Simulation summary

According to r²SCAN, Si₃Ge (space group P-4m2) in which Bi replaces 2.08% of the Si atoms (7.5×10²⁰ cm⁻³) (ordered alloy, periodic array of neutral dopants, site beside 2 Si and 2 Ge, at the undoped r2SCAN lattice, site symmetry mm2, no spin-orbit coupling) (remark: not checked against measurements; another form is close in energy, and other methods may prefer it) has a VBM energy of the doped crystal relative to the pristine VBM, after alignment at the host cores of -0.031 eV, a retained spectral weight at the valence band maximum (VBM) of 98 %, a percentage contribution of bismuth to the valence band maximum (VBM) of 2.7 %, a shift of the conduction band minimum on doping, referenced to the host atomic cores of -0.034 eV, a fraction of spectral weight preserved at the conduction band edge of 98 % and a Bi contribution to the conduction band minimum of 1.8 %. According to HSE06 on r²SCAN geometries, Ta-substituted InGaZnO₄ (R3m, 11.1% of the Ga sublattice, 1.4×10²¹ cm⁻³) (host crystal with unmixed Ga and Zn layers at its undoped r2SCAN lattice constants, regularly spaced neutral dopants, without spin-orbit effects) (remark: not checked against measurements) has a VBM energy of the doped crystal relative to the pristine VBM, after alignment at the host cores of -0.123 eV, a retained spectral weight at the valence band maximum (VBM) of 88 %, a percentage contribution of tantalum to the valence band maximum (VBM) of 0.2 %, a shift of the conduction band minimum on doping, referenced to the host atomic cores of -0.259 eV, a fraction of spectral weight preserved at the conduction band edge of 99 % and a Ta contribution to the conduction band minimum of 1.1 %. According to r²SCAN on r²SCAN+rVV10 geometries, tantalum-doped 2H-WS₂ (P63/mmc) at a doping level of 5.7×10²⁰ atoms/cm³ (3.12% W-site substitution) (layered bulk, neutral dopants in a periodic supercell, undoped r2SCAN+rVV10 lattice parameters, without SOC) (remark: not checked against measurements) has a VBM energy of the doped crystal relative to the pristine VBM, after alignment at the host cores of 0.065 eV, a retained spectral weight at the valence band maximum (VBM) of 97 %, a percentage contribution of tantalum to the valence band maximum (VBM) of 2.7 %, a shift of the conduction band minimum on doping, referenced to the host atomic cores of 0.029 eV, a fraction of spectral weight preserved at the conduction band edge of 98 % and a Ta contribution to the conduction band minimum of 0.5 %. At the r²SCAN level, 3C-SiC (F-43m) with B on 6.25% of the C sites (3.0×10²¹ cm⁻³) (periodic array of neutral dopants, at the undoped r2SCAN lattice, no spin-orbit coupling) (remark: not checked against measurements) shows a VBM energy of the doped crystal relative to the pristine VBM, after alignment at the host cores of 0.455 eV, a retained spectral weight at the valence band maximum (VBM) of 75 %, a percentage contribution of boron to the valence band maximum (VBM) of 17 %, a shift of the conduction band minimum on doping, referenced to the host atomic cores of 0.140 eV, a fraction of spectral weight preserved at the conduction band edge of 99 % and a B contribution to the conduction band minimum of 2.0 %. According to HSE06 on r²SCAN geometries, Si3Ge (P-4m2) with N on 2.08% of the Si sites (7.5×10²⁰ cm⁻³) (ordered alloy, periodic array of neutral dopants, site beside 4 Si, at the undoped r2SCAN lattice, site symmetry m, no spin-orbit coupling) (remark: not checked against measurements) has a VBM energy of the doped crystal relative to the pristine VBM, after alignment at the host cores of -0.035 eV, a retained spectral weight at the valence band maximum (VBM) of 88 %, a percentage contribution of nitrogen to the valence band maximum (VBM) of 1.9 %, a valence-band-edge spin splitting ΔE_v (minority − majority) of -0.032 eV, a shift of the conduction band minimum on doping, referenced to the host atomic cores of 0.023 eV and a fraction of spectral weight preserved at the conduction band edge of 96 %. At the HSE06 on r²SCAN geometries level, 4H-SiC (P63mc) with Ge on 2.78% of the Si sites (1.3×10²¹ cm⁻³) (periodic array of neutral dopants, site beside 4 C (hexagonal), at the undoped r2SCAN lattice, site symmetry 3m, no spin-orbit coupling) (remark: not checked against measurements; another form is close in energy, and other methods may prefer it) shows a VBM energy of the doped crystal relative to the pristine VBM, after alignment at the host cores of 0.009 eV, a retained spectral weight at the valence band maximum (VBM) of 99 %, a percentage contribution of germanium to the valence band maximum (VBM) of 1.2 %, a shift of the conduction band minimum on doping, referenced to the host atomic cores of 0.023 eV, a fraction of spectral weight preserved at the conduction band edge of 99 % and a Ge contribution to the conduction band minimum of 1.4 %. According to TASK on r²SCAN geometries, tetragonal SnO₂ (P42/mnm) doped with 5.7×10²⁰ cm⁻³ Ge (2.08% of the Sn sites) (without spin-orbit coupling, periodic arrangement of neutral dopant atoms, undoped bulk r2SCAN cell dimensions) (remark: not checked against measurements) has a VBM energy of the doped crystal relative to the pristine VBM, after alignment at the host cores of 0.034 eV, a retained spectral weight at the valence band maximum (VBM) of 97 %, a percentage contribution of germanium to the valence band maximum (VBM) of 0.0 %, a shift of the conduction band minimum on doping, referenced to the host atomic cores of -0.040 eV, a fraction of spectral weight preserved at the conduction band edge of 100 % and a Ge contribution to the conduction band minimum of 1.6 %. According to TASK on r²SCAN geometries, the monoclinic β polymorph of Ga₂O₃ (C2/m) with Ga-site Si doping (site fraction 4.17%, dopant density 1.6×10²¹/cm³) (periodically repeated neutral dopants, site with 4 O neighbors and point symmetry m, r2SCAN lattice constants of the pristine host, no SOC) (remark: not checked against measurements) has a VBM energy of the doped crystal relative to the pristine VBM, after alignment at the host cores of -0.045 eV, a retained spectral weight at the valence band maximum (VBM) of 93 %, a percentage contribution of silicon to the valence band maximum (VBM) of 0.0 %, a shift of the conduction band minimum on doping, referenced to the host atomic cores of -0.087 eV, a fraction of spectral weight preserved at the conduction band edge of 99 % and a Si contribution to the conduction band minimum of 1.0 %. According to LAK on r²SCAN geometries, 4H-SiC (P63mc) with Sb on 2.08% of the Si sites (1.0×10²¹ cm⁻³) (periodic array of neutral dopants, site beside 4 C (hexagonal), at the undoped r2SCAN lattice, site symmetry 3m, no spin-orbit coupling) (remark: not checked against measurements; another form is close in energy, and other methods may prefer it) has a VBM energy of the doped crystal relative to the pristine VBM, after alignment at the host cores of -0.040 eV, a retained spectral weight at the valence band maximum (VBM) of 99 %, a percentage contribution of antimony to the valence band maximum (VBM) of 0.8 %, a shift of the conduction band minimum on doping, referenced to the host atomic cores of -0.087 eV, a fraction of spectral weight preserved at the conduction band edge of 99 % and a Sb contribution to the conduction band minimum of 7.8 %. At the LAK on r²SCAN geometries level, InAs (F-43m) with Sn replacing 3.7% of the In atoms (6.6×10²⁰ cm⁻³) (without spin-orbit coupling, r2SCAN+rVV10 cell size and shape kept as before doping, periodically spaced neutral dopants) (remark: not checked against measurements) shows a VBM energy of the doped crystal relative to the pristine VBM, after alignment at the host cores of -0.041 eV, a retained spectral weight at the valence band maximum (VBM) of 99 %, a percentage contribution of tin to the valence band maximum (VBM) of 0.6 %, a shift of the conduction band minimum on doping, referenced to the host atomic cores of -0.128 eV, a fraction of spectral weight preserved at the conduction band edge of 94 % and a Sn contribution to the conduction band minimum of 4.8 %. According to r²SCAN, SiGe (F-43m) with Ga replacing 0.926% of the Ge atoms (2.2×10²⁰ cm⁻³) (ordered alloy phase, periodic dopants in the neutral charge state, undoped r2SCAN lattice vectors, spin-orbit effects omitted) (remark: not checked against measurements) has a VBM energy of the doped crystal relative to the pristine VBM, after alignment at the host cores of 0.039 eV, a retained spectral weight at the valence band maximum (VBM) of 98 %, a percentage contribution of gallium to the valence band maximum (VBM) of 1.4 %, a shift of the conduction band minimum on doping, referenced to the host atomic cores of 0.017 eV, a fraction of spectral weight preserved at the conduction band edge of 99 % and a Ga contribution to the conduction band minimum of 0.3 %. At the TASK on r²SCAN geometries level, SiGe (F-43m) with P on 1.56% of the Si sites (3.7×10²⁰ cm⁻³) (ordered alloy, periodic array of neutral dopants, at the undoped r2SCAN lattice, no spin-orbit coupling) (remark: not checked against measurements) shows a VBM energy of the doped crystal relative to the pristine VBM, after alignment at the host cores of -0.028 eV, a retained spectral weight at the valence band maximum (VBM) of 99 %, a percentage contribution of phosphorus to the valence band maximum (VBM) of 0.6 %, a shift of the conduction band minimum on doping, referenced to the host atomic cores of -0.050 eV, a fraction of spectral weight preserved at the conduction band edge of 96 % and a P contribution to the conduction band minimum of 3.7 %. According to HSE06 on r²SCAN geometries, Ge (Fd-3m) with Sn on 1.56% of the Ge sites (6.8×10²⁰ cm⁻³) (periodic array of neutral dopants, at the undoped r2SCAN lattice, no spin-orbit coupling, conduction band edge taken at L) (remark: not checked against measurements) has a VBM energy of the doped crystal relative to the pristine VBM, after alignment at the host cores of 0.020 eV, a retained spectral weight at the valence band maximum (VBM) of 99 %, a percentage contribution of tin to the valence band maximum (VBM) of 2.4 %, a shift of the conduction band minimum on doping, referenced to the host atomic cores of 0.018 eV, a fraction of spectral weight preserved at the conduction band edge of 98 % and a Sn contribution to the conduction band minimum of 1.0 %. At the TASK on r²SCAN geometries level, tetragonal SnO₂ (P42/mnm) doped with 5.7×10²⁰ cm⁻³ Zr (2.08% of the Sn sites) (without spin-orbit coupling, periodic arrangement of neutral dopant atoms, undoped bulk r2SCAN cell dimensions) (remark: not checked against measurements) shows a VBM energy of the doped crystal relative to the pristine VBM, after alignment at the host cores of -0.003 eV, a retained spectral weight at the valence band maximum (VBM) of 100 %, a percentage contribution of zirconium to the valence band maximum (VBM) of 0.0 %, a shift of the conduction band minimum on doping, referenced to the host atomic cores of 0.092 eV, a fraction of spectral weight preserved at the conduction band edge of 97 % and a Zr contribution to the conduction band minimum of 0.2 %. At the LAK on r²SCAN geometries level, crystalline InGaZnO₄ (R3m) containing 7.7×10²⁰ cm⁻³ of substitutional Nb on 6.25% of the Ga positions (ordered uncharged dopants of point symmetry m, crystal with separate gallium and zinc layers, r2SCAN-optimized lattice of the undoped material, spin-orbit effects ignored) (remark: not checked against measurements; another form is close in energy, and other methods may prefer it) shows a VBM energy of the doped crystal relative to the pristine VBM, after alignment at the host cores of -0.028 eV, a retained spectral weight at the valence band maximum (VBM) of 96 %, a percentage contribution of niobium to the valence band maximum (VBM) of 0.2 %, a valence-band-edge spin splitting ΔE_v (minority − majority) of 0.004 eV, a shift of the conduction band minimum on doping, referenced to the host atomic cores of 0.039 eV and a fraction of spectral weight preserved at the conduction band edge of 98 %. At the HSE06 on r²SCAN geometries level, Ge (Fd-3m) doped with 1.85 at.% substitutional C (8.1×10²⁰ cm⁻³) (neutral dopants in a periodic supercell, undoped r2SCAN lattice parameters, without SOC, CBM taken at L) (remark: not checked against measurements; the doped cell is a semimetal) shows a VBM energy of the doped crystal relative to the pristine VBM, after alignment at the host cores of -0.007 eV, a retained spectral weight at the valence band maximum (VBM) of 97 %, a percentage contribution of carbon to the valence band maximum (VBM) of 1.2 %, a shift of the conduction band minimum on doping, referenced to the host atomic cores of -0.207 eV, a fraction of spectral weight preserved at the conduction band edge of 77 % and a C contribution to the conduction band minimum of 5.7 %. According to HSE06 on r²SCAN geometries, Si₃Ge (P-4m2) with 4.17% of the Si atoms replaced by P (1.5×10²¹ cm⁻³) (ordered alloy, periodic array of neutral dopants, site beside 4 Si, at the undoped r2SCAN lattice, site symmetry -42m, no spin-orbit coupling) (remark: not checked against measurements; another form is close in energy, and other methods may prefer it) has a VBM energy of the doped crystal relative to the pristine VBM, after alignment at the host cores of -0.098 eV, a retained spectral weight at the valence band maximum (VBM) of 98 %, a percentage contribution of phosphorus to the valence band maximum (VBM) of 2.5 %, a shift of the conduction band minimum on doping, referenced to the host atomic cores of -0.083 eV, a fraction of spectral weight preserved at the conduction band edge of 100 % and a P contribution to the conduction band minimum of 2.0 %. According to LAK on r²SCAN geometries, GaAs (F-43m) with Ge on 3.7% of the As sites (8.1×10²⁰ cm⁻³) (periodic array of neutral dopants, at the undoped r2SCAN lattice, no spin-orbit coupling) (remark: not checked against measurements) has a VBM energy of the doped crystal relative to the pristine VBM, after alignment at the host cores of 0.172 eV, a retained spectral weight at the valence band maximum (VBM) of 89 %, a percentage contribution of germanium to the valence band maximum (VBM) of 9.3 %, a shift of the conduction band minimum on doping, referenced to the host atomic cores of 0.067 eV, a fraction of spectral weight preserved at the conduction band edge of 95 % and a Ge contribution to the conduction band minimum of 0.6 %. According to HSE06 on r²SCAN geometries, the monoclinic β polymorph of Ga₂O₃ (C2/m) with O-site Cl doping (site fraction 2.78%, dopant density 1.6×10²¹/cm³) (ordered array of neutral impurities, 3 nearest-neighbor Ga of which 1 tetrahedral, pure host's r2SCAN lattice, local symmetry C_s, spin-orbit coupling neglected) (remark: not checked against measurements) has a VBM energy of the doped crystal relative to the pristine VBM, after alignment at the host cores of 0.000 eV, a retained spectral weight at the valence band maximum (VBM) of 93 %, a percentage contribution of chlorine to the valence band maximum (VBM) of 3.5 %, a shift of the conduction band minimum on doping, referenced to the host atomic cores of -0.162 eV, a fraction of spectral weight preserved at the conduction band edge of 98 % and a Cl contribution to the conduction band minimum of 1.3 %. According to HSE06 on r²SCAN geometries, P63mc GaN containing 2.7×10²¹ cm⁻³ of Se_N substitutional defects (6.25% of N sites) (without spin-orbit coupling, periodic arrangement of neutral dopant atoms, undoped bulk r2SCAN cell dimensions) (remark: not checked against measurements; its carriers are neither clearly free nor bound) has a VBM energy of the doped crystal relative to the pristine VBM, after alignment at the host cores of 0.319 eV, a retained spectral weight at the valence band maximum (VBM) of 54 % and a percentage contribution of selenium to the valence band maximum (VBM) of 28 %. At the HSE06 on r²SCAN geometries level, Sc-substituted InGaZnO₄ (R3m, 25% of the Ga sublattice, 3.1×10²¹ cm⁻³) (host crystal with unmixed Ga and Zn layers at its undoped r2SCAN lattice constants, regularly spaced neutral dopants, without spin-orbit effects) (remark: not checked against measurements) shows a VBM energy of the doped crystal relative to the pristine VBM, after alignment at the host cores of -0.007 eV, a retained spectral weight at the valence band maximum (VBM) of 98 %, a percentage contribution of scandium to the valence band maximum (VBM) of 0.6 %, a shift of the conduction band minimum on doping, referenced to the host atomic cores of 0.237 eV, a fraction of spectral weight preserved at the conduction band edge of 93 % and a Sc contribution to the conduction band minimum of 1.6 %. At the HSE06 on r²SCAN geometries level, SnO2 (P42/mnm) with H on 3.12% of the O sites (1.7×10²¹ cm⁻³) (periodic array of neutral dopants, at the undoped r2SCAN lattice, no spin-orbit coupling) (remark: not checked against measurements) shows a VBM energy of the doped crystal relative to the pristine VBM, after alignment at the host cores of -0.078 eV, a retained spectral weight at the valence band maximum (VBM) of 93 %, a percentage contribution of hydrogen to the valence band maximum (VBM) of 0.0 %, a shift of the conduction band minimum on doping, referenced to the host atomic cores of 0.205 eV, a fraction of spectral weight preserved at the conduction band edge of 91 % and a H contribution to the conduction band minimum of 3.0 %. According to TASK on r²SCAN geometries, InAs (F-43m) with Te on 1.56% of the As sites (2.8×10²⁰ cm⁻³) (periodic array of neutral dopants, at the undoped r2SCAN+rVV10 lattice, no spin-orbit coupling) (remark: not checked against measurements) has a VBM energy of the doped crystal relative to the pristine VBM, after alignment at the host cores of -0.027 eV, a retained spectral weight at the valence band maximum (VBM) of 99 %, a percentage contribution of tellurium to the valence band maximum (VBM) of 0.9 %, a shift of the conduction band minimum on doping, referenced to the host atomic cores of -0.018 eV, a fraction of spectral weight preserved at the conduction band edge of 100 % and a Te contribution to the conduction band minimum of 0.5 %. According to LAK on r²SCAN geometries, the monoclinic β polymorph of Ga₂O₃ (C2/m) with Ga-site Ge doping (site fraction 4.17%, dopant density 1.6×10²¹/cm³) (periodically repeated neutral dopants, site with 4 O neighbors and point symmetry m, r2SCAN lattice constants of the pristine host, no SOC) (remark: not checked against measurements; another form is close in energy, and other methods may prefer it) has a VBM energy of the doped crystal relative to the pristine VBM, after alignment at the host cores of -0.053 eV, a retained spectral weight at the valence band maximum (VBM) of 96 %, a percentage contribution of germanium to the valence band maximum (VBM) of 0.1 %, a shift of the conduction band minimum on doping, referenced to the host atomic cores of -0.165 eV, a fraction of spectral weight preserved at the conduction band edge of 98 % and a Ge contribution to the conduction band minimum of 4.2 %. According to HSE06 on r²SCAN geometries, ZnO (P63mc) with I on 2.78% of the O sites (1.2×10²¹ cm⁻³) (periodic array of neutral dopants, at the undoped r2SCAN lattice, no spin-orbit coupling) (remark: not checked against measurements) has a VBM energy of the doped crystal relative to the pristine VBM, after alignment at the host cores of 0.057 eV, a retained spectral weight at the valence band maximum (VBM) of 81 %, a percentage contribution of iodine to the valence band maximum (VBM) of 8.5 %, a shift of the conduction band minimum on doping, referenced to the host atomic cores of -0.094 eV, a fraction of spectral weight preserved at the conduction band edge of 95 % and an I contribution to the conduction band minimum of 1.3 %. At the LAK on r²SCAN geometries level, Zr-substituted InGaZnO₄ (R3m, 11.1% of the In sublattice, 1.4×10²¹ cm⁻³) (host crystal with unmixed Ga and Zn layers at its undoped r2SCAN lattice constants, regularly spaced neutral dopants, without spin-orbit effects) (remark: not checked against measurements) shows a VBM energy of the doped crystal relative to the pristine VBM, after alignment at the host cores of -0.004 eV, a retained spectral weight at the valence band maximum (VBM) of 98 %, a percentage contribution of zirconium to the valence band maximum (VBM) of 0.0 %, a shift of the conduction band minimum on doping, referenced to the host atomic cores of 0.081 eV, a fraction of spectral weight preserved at the conduction band edge of 97 % and a Zr contribution to the conduction band minimum of 0.7 %. At the LAK on r²SCAN geometries level, SiGe (F-43m) with Tl on 1.56% of the Ge sites (3.7×10²⁰ cm⁻³) (ordered alloy, periodic array of neutral dopants, at the undoped r2SCAN lattice, no spin-orbit coupling) (remark: not checked against measurements) shows a VBM energy of the doped crystal relative to the pristine VBM, after alignment at the host cores of 0.150 eV, a retained spectral weight at the valence band maximum (VBM) of 81 %, a percentage contribution of thallium to the valence band maximum (VBM) of 6.7 %, a shift of the conduction band minimum on doping, referenced to the host atomic cores of 0.027 eV, a fraction of spectral weight preserved at the conduction band edge of 99 % and a Tl contribution to the conduction band minimum of 0.6 %. At the r²SCAN level, Nb-substituted InGaZnO₄ (R3m, 11.1% of the Zn sublattice, 1.4×10²¹ cm⁻³) (host crystal with unmixed Ga and Zn layers at its undoped r2SCAN lattice constants, regularly spaced neutral dopants, without spin-orbit effects) (remark: not checked against measurements) shows a VBM energy of the doped crystal relative to the pristine VBM, after alignment at the host cores of -0.207 eV, a retained spectral weight at the valence band maximum (VBM) of 69 %, a percentage contribution of niobium to the valence band maximum (VBM) of 0.4 %, a valence-band-edge spin splitting ΔE_v (minority − majority) of 0.005 eV, a shift of the conduction band minimum on doping, referenced to the host atomic cores of -0.014 eV and a fraction of spectral weight preserved at the conduction band edge of 98 %. According to LAK on r²SCAN geometries, Ge-doped InP (F-43m, 6.25% of In sites substituted, 1.2×10²¹ cm⁻³) (without spin-orbit coupling, r2SCAN+rVV10 cell size and shape kept as before doping, periodically spaced neutral dopants) (remark: not checked against measurements; its carriers are neither clearly free nor bound) has a VBM energy of the doped crystal relative to the pristine VBM, after alignment at the host cores of -0.057 eV, a retained spectral weight at the valence band maximum (VBM) of 98 %, a percentage contribution of germanium to the valence band maximum (VBM) of 0.7 % and a valence-band-edge spin splitting ΔE_v (minority − majority) of 0.029 eV. According to HSE06 on r²SCAN geometries, the monoclinic β polymorph of Ga₂O₃ (C2/m) with Ga-site Ta doping (site fraction 8.33%, dopant density 3.2×10²¹/cm³) (periodically repeated neutral dopants, site with 6 O neighbors, r2SCAN lattice constants of the pristine host, no SOC) (remark: not checked against measurements; dopant states pin the Fermi level, so the carrier count is an estimate) has a VBM energy of the doped crystal relative to the pristine VBM, after alignment at the host cores of -0.147 eV, a retained spectral weight at the valence band maximum (VBM) of 95 %, a percentage contribution of tantalum to the valence band maximum (VBM) of 0.2 %, a valence-band-edge spin splitting ΔE_v (minority − majority) of 0.005 eV, a shift of the conduction band minimum on doping, referenced to the host atomic cores of -0.017 eV and a fraction of spectral weight preserved at the conduction band edge of 68 %. According to r²SCAN, GaAs (F-43m) with Se on 3.12% of the As sites (6.9×10²⁰ cm⁻³) (periodic array of neutral dopants, at the undoped r2SCAN lattice, no spin-orbit coupling) (remark: not checked against measurements) has a VBM energy of the doped crystal relative to the pristine VBM, after alignment at the host cores of -0.073 eV, a retained spectral weight at the valence band maximum (VBM) of 99 %, a percentage contribution of selenium to the valence band maximum (VBM) of 1.7 %, a shift of the conduction band minimum on doping, referenced to the host atomic cores of -0.104 eV, a fraction of spectral weight preserved at the conduction band edge of 93 % and a Se contribution to the conduction band minimum of 2.4 %. According to TASK on r²SCAN geometries, InGaZnO4 (R3m) with Sn on 11.1% of the Zn sites (1.4×10²¹ cm⁻³) (crystal with Ga and Zn in separate layers, periodic array of neutral dopants, at the undoped r2SCAN lattice, no spin-orbit coupling) (remark: not checked against measurements) has a VBM energy of the doped crystal relative to the pristine VBM, after alignment at the host cores of -0.137 eV, a retained spectral weight at the valence band maximum (VBM) of 89 % and a percentage contribution of tin to the valence band maximum (VBM) of 0.3 %.